First-principles data

crystal	system	method	remark	result
V_As close to the interface of Al2O3 and As-terminated GaAs(001)	6.5 Å into the GaAs from interface 1, the upper As-terminated (001) face of GaAs against Al2O3, at a site bonded to 4 Ga	HSE	one site in one model	net spin moment (charge state +1) 0.00 μB; shortest distance across the vacancy, Ga-Ga (charge state +1) 2.85 Å
OH-terminated α-cristobalite SiO2(101) with 4.9 OH nm⁻² as single silanols	reaction O-Sn(iPr)(NMe2)2* + H2O → O-Sn(iPr)(NMe2)(OH)* + HNMe2 (co-reactant's ligand exchange; following O-H* + Sn(iPr)(NMe2)3 → O-Sn(iPr)(NMe2)2* + HNMe2; the grafted Sn is bonded to one O of the surface), 1.63 nm² supercell	r2SCAN+rVV10	-	lower bound on the transition state's imaginary frequency 340 cm-1
S in place of one Si atom in the top plane of the Si-terminated ZrSi2(021) surface	axes c < a < b	RPBE on rescaled rev-vdW-DF2 geometries	the same calculation in rev-vdW-DF2 missed its lab check on pure metals	substitution energy (S taken from gaseous H2S minus H2, Si returned to solid Si) -1.26 eV; segregation energy (from the like site 5.6 Å deep, negative if this site is favored) -1.87 eV
[Rh(H2O)6]3+ + C2H8N2 = [Rh(C2H8N2)(H2O)4]3+ + 2 H2O (aqueous)	ligand, in any protonation state: ethylenediamine	PBE0-D3(BJ)/SMD//B3LYP-D4 with 12 explicit outer waters	the same calculation in ωB97M-V/SMD missed its lab check; the method's mean absolute error on like measurements is 3.3 log units; a structure keeps a stray imaginary mode	log10 of the binding constant at 25 °C 28.7
Mg-Ge co-doped h-BN-like AlN (12.5% Mg, 12.5% Ge of cation sites), constrained to be planar	zero pressure, one Al36Mg6Ge6N48 SQS	HSE06 on r2SCAN+rVV10 geometries	this method missed its lab check	computed band gap (counting any defect levels) 3.45 eV
Ni(CO)2* → Ni(CO)* + CO* on Al-terminated NiAl(100)	-	rev-vdW-DF2	this method missed its lab check	activation barrier from the adsorbed reactant 0.73 eV
parallel GaSe bilayer at 50% of the interlayer displacement from AbbA BccB to AbbA CaaC stacking	under a normal load of 1 GPa, stacking sequence read from the bottom, uppercase = anion	optB86b-vdW	not checked against measurements; sensitive to the choice of valence shells	energy (enthalpy) relative to AbbA BccB stacking 23.60 meV per unit cell; interlayer spacing between the facing atomic planes 3.151 Å
GaSb (F-43m) with Be on 1.56% of the Ga sites (2.7×10²⁰ cm⁻³)	periodic array of neutral dopants, at the undoped r2SCAN+rVV10 lattice, no spin-orbit coupling	TASK on r2SCAN geometries	the same calculation in HSE06 missed its lab check	rise of the absorption edge 0.323 eV; optical effective mass of the holes 0.295 m_e; unscreened plasma energy 1.13 eV
B diffusion toward the bulk at the W(100) surface	1.2 B/nm², most stable site at depth ≤ 2.15 Å → most stable site at 2.15–4.3 Å depth	r2SCAN+rVV10 on rescaled rev-vdW-DF2 geometries	not checked against measurements; a host atom moved far off its site; a lower route may have been missed	overall barrier (without zero-point energy) 3.59 eV
Co substituting for Mo at the coincidence interface of tetragonal MoSi2(110) with β-Si3N4(0001)	one solute atom per 0.53 nm², matched at 3:1 surface cells, rotated by 29.9°, Si3N4 strained by 3.1% and 2.8%	r²SCAN	this method missed its lab check; an idealized interface, with no sites tried inside the Si3N4; the fracture surfaces are metastable; includes a transfer of charge that parted faces wouldn't have	Rice-Wang change in the work of separation per solute atom (negative if embrittling) (solute on the Si3N4 fracture surface) 2.95 eV; change in the work of separation per area (solute on the Si3N4 fracture surface) 0.89 J/m²
GaN (gallium nitride)	Os_Ga defect, charge 0, spin 1/2, about Cs symmetry, nucleus: Os with 4 N at 1.98 to 2.07 Å, part of the defect and with the most spin	PBEsol on HSE06 geometries	transition-metal guests' couplings missed their lab check; much of the isotropic part may be the PAW potential's error; the PAW potential made test molecules' isotropic parts too large; the orbital term is left out, and may be large; the isotropic part lacks core polarization	isotropic ¹⁸⁹Os hyperfine coupling a 129 MHz
O-doped 3C-SiC (F-43m, 7.6×10²⁰ cm⁻³, 1.56% of Si sites substituted)	periodically repeated neutral impurities of C2v symmetry, r2SCAN lattice of the pure host, spin-orbit coupling not included	r²SCAN	not checked against measurements	computed mean energy of the minority-spin impurity band in the gap (above the valence band edge) 1.66 eV; computed bottom of the minority-spin impurity band in the gap (above the valence band edge) 1.37 eV; computed top of the minority-spin impurity band in the gap (above the valence band edge) 1.78 eV; filling of the minority-spin impurity band in the gap 0.0 %; share on O of the minority-spin impurity band in the gap 9 %; share on O's neighbors of the minority-spin impurity band in the gap 44 %